DFT results

When Cl on O's site next to interstitial F in monoclinic ZrO2 in P21/c (charge -1, spin 1/2, on the O site with 3 Zr at a mean 2.09 Å, about C1 symmetry, nucleus: Cl with 4 Zr at 2.48 to 2.85 Å, 5 O at 2.54 to 2.82 Å and 1 F at 2.55 Å, part of the defect, 2.48 Å from the atom with the most spin) is calculated with HSE06, the local spin population from Voronoi analysis is 0.016 electrons, the s-projected spin magnetization within the atom's PAW sphere is -0.001 electrons, the site-projected net spin of p character (PAW sphere) is -0.005 electrons and the Nd↑ − Nd↓ in the atom's PAW sphere is 0.005 electrons.

When Nb on Hf's site next to a vacancy of O in monoclinic HfO2 in P21/c (charge -1, spin 1, on the O site with 4 Hf at a mean 2.20 Å, about C1 symmetry, nucleus: Nb with 6 O at 2.12 to 2.26 Å, part of the defect and with the most spin) is calculated with HSE06, the local spin population from Voronoi analysis is 1.491 electrons, the s-projected spin magnetization within the atom's PAW sphere is 0.012 electrons, the site-projected net spin of p character (PAW sphere) is 0.015 electrons and the Nd↑ − Nd↓ in the atom's PAW sphere is 1.341 electrons.

When the P_C-P_Si associate in 4H-silicon carbide (4H polytype, charge +1, spin 1/2, on the hexagonal site of C and the quasi-cubic site of Si, about Cs symmetry, nucleus: C with 1 P at 1.80 Å and 3 Si at 1.90 to 1.91 Å, 1.8 Å from the atom with the most spin) is calculated with r2SCAN on HSE06 geometries (remark: this charge is never the stable one), the local spin population from Voronoi analysis is 0.035 electrons.

When the S_Si-Se_Si associate in silicon (Si) (charge +1, spin 1/2, about C3v symmetry, nucleus: Si with 4 Si at 2.35 to 2.36 Å, 4.62 Å from the atom with the most spin, mean of 3 alike) is calculated with HSE06 (remark: probably depends on the cell's size; sensitive to the k-mesh), the local spin population from Voronoi analysis is 0.006 electrons and the s-projected spin magnetization within the atom's PAW sphere is 0.001 electrons.